[rev-vdW-DF2] AlF* and N(CH3)2* formation from Al(N(CH3)2)F* on the IrAl(110) surface terminated by aluminum and iridium (remark: this method puts whole depositions too far uphill): ΔE_rxn (species adsorbed separately) = 0.47 eV
[HSE06 ΔSCF on r²SCAN+rVV10 geometries] α-cristobalite SiO2(101) with 4.9 single silanols per nm², C atom (in C10H25HfN2O; bonded to 3 H and C; one of 5 alike) of the adsorbed product of the step O-Hf(NEtMe)3* + tBuOH → O-Hf(NEtMe)2(OtBu)* + HNEtMe (earlier: Hf(NEtMe)4 binds at O-H and loses NEtMe as HNEtMe), coverage 0.61 per nm² (remark: not checked against measurements; the product may have lower forms): core-level C 1s binding-energy shift (relative to C bonded to 3 H and C in gaseous tBuOH) = -0.45 eV
[r²SCAN+rVV10] rs-MgO (16-f.u. supercell, 4 Mg replaced with Be), (001) thin film with -1% in-plane biaxial strain, single quasirandom configuration, P1 space group (remark: not checked against measurements): ECN of Mg = 5.8, maximum Mg displacement from the ideal position = 0.24 Å, maximum O displacement from the ideal position = 0.30 Å
[r²SCAN with half a core hole] amorphous In-Ga-O with In:Ga = 3:1, O atom (neighbours Ga at 1.79 Å (which has 4 O), In at 2.08 Å (5 O), In at 2.12 Å (6 O)), quenched, defect-free, sample ID 2, 1 eV broadening applied, energy calibrant: measured ZnO peak (remark: not checked against measurements; a learned potential made the glass): oxygen K-edge photoabsorption cross section at peak 1 of 2 = 1.07 Mb, O K-edge XAS peak cross-section (peak 2 of 2) = 0.95 Mb
[r2SCAN meta-GGA] BAs [F-43m, cubic], slip by 1/6[11-2] on the (111) plane, glide-set plane, p-type with a carrier density of 2×10²⁰ cm^-3: Burgers vector magnitude of the slip = 1.953 Å
[optB88-vdW//r²SCAN+rVV10] amorphous HfO2 with 6.7 OH per nm², reaction O-H* + HfCp2Me2 → O-Hf(C5H5)2Me* + CH4 (HfCp2Me2 = bis(cyclopentadienyl)dimethylhafnium) at a full inhibitor layer of acetic acid (bound by AcOH + OH* → C2H3O2* + H2O; 6.7 per nm²), less one molecule per cell,, 1.19 nm² cell (remark: not checked against measurements; a surface atom is drawn up, over an unknown barrier; an unconfirmed saddle; one patch of a glass that a learned potential made): ΔETS (vs. separated reactants) = 0.40 eV, activation barrier from the adsorbed state = 1.33 eV, TS energy on the inhibited surface relative to that on the uninhibited surface, each at its best site = 0.87 eV
[HISS] β-Si3N4, point defect H_i, M_tot = 1 μ_B at q = 0, M_tot = 0 μ_B at q = -1, metastable state at q = 0 (remark: one charge is never the lowest (negative U); such barriers missed their lab check, and real ones can be far lower): classical activation energy for electron capture at charge 0, from the CC diagram = 0.84 eV, activation barrier for capture of an electron at charge 0, Marcus model = 0.78 eV, Eb (Marcus), hole capture, q = -1 = 0.04 eV
[HSE06 hybrid DFT] TaCr2 [Fd-3m, cubic], geometry optimized at the r²SCAN level: mean Fermi velocity vF = 5.32 ×10⁵ m/s
[ωB97M-V//ωB97X-D3(BJ)] gaseous CF2OH (remark: not checked against measurements): adiabatic IE = 7.68 eV
[PBEsol on r²SCAN+rVV10 geometries] freestanding (112)-oriented tetragonal ZrO2 (P42/nmc) thin film with a thickness of 6 cation layers, Miller indices referred to a 3.6 × 3.6 × 5.2 Å cell, clean surface, symmetry-constrained (remark: not checked against measurements; keeps its phase only while its symmetry is held): surface energy γ (mean of both faces) = 1.6 J/m2, excess energy over the monoclinic bulk crystal (space group P21/c) = 681.5 meV per cation, absolute difference in E_vac between the top and bottom surfaces = 0.00 eV
[r²SCAN+rVV10] CH3 on Ru(0001) precovered with 0.25 ML O in hcp sites, (2×2) cell, coverage 0.99 × 10¹⁴ cm⁻², molecular state: shortest interfacial C-Ru bond, adsorbate C to substrate Ru = 2.29 Å, shortest interfacial H-Ru bond, adsorbate H to substrate Ru = 2.00 Å, largest C-H bond length change upon adsorption = 0.061 Å
[rev-vdW-DF2] CH3 adsorbed on the clean Cu(111) surface, coverage 1.14 × 10¹⁴ cm⁻², molecular state (remark: the same calculation in r2SCAN+rVV10 missed its lab check): adsorption energy (negative if bound) = -1.63 eV